DFT results

Q: What does r2SCAN give for the (0001) face of magnesium zirconate (space group No. 148)?
A: The ionisation energy is 6.13 eV.

Task: estimate the r2SCAN result for the (010) face of ordered MgTe0.25Se0.5S0.25 (space group No. 31).
Answer: ionisation energy 6.25 eV